Calculated properties

Sc3Se2P2 in C2/m, #12 by r2SCAN+D3(BJ) -> average DOS within approximately ±0.2 eV of the Fermi level 0.377 states/eV per atom
V3Se2 in I4/mmm, #139 by rVV10 -> average DOS within approximately ±0.2 eV of the Fermi level 0.702 states/eV per atom, GH 33.92 GPa, polycrystalline Young's modulus (Hill) 87.49 GPa, elastic tensor component C11 237.0 GPa, elastic tensor component C12 73.09 GPa, elastic tensor component C13 17.28 GPa
AlGaNiAg in P4mm, #99 by MS0 -> average DOS within approximately ±0.2 eV of the Fermi level 0.251 states/eV per atom, average Fermi velocity 8.847 10⁵ m/s
Al2GaP3 in Immm, #71 by r2SCAN -> average DOS within approximately ±0.2 eV of the Fermi level 0.395 states/eV per atom
Sn4CdTe5 in I4, on the lattice of Sn4GeTe5 by r2SCAN -> average DOS within approximately ±0.2 eV of the Fermi level 0.105 states/eV per atom
Sn2Au2Sr in I4/mmm, #139, in the SrAu2Al2 lattice by rev-vdW-DF2 -> average DOS within approximately ±0.2 eV of the Fermi level 0.374 states/eV per atom
Sn2Zn2SSe2Te in Pmm2, #25 by MS-B86bl -> average DOS within approximately ±0.2 eV of the Fermi level 0.244 states/eV per atom
Al3Rh2Ti in P4/mmm, #123 by AM05 -> average DOS within approximately ±0.2 eV of the Fermi level 0.412 states/eV per atom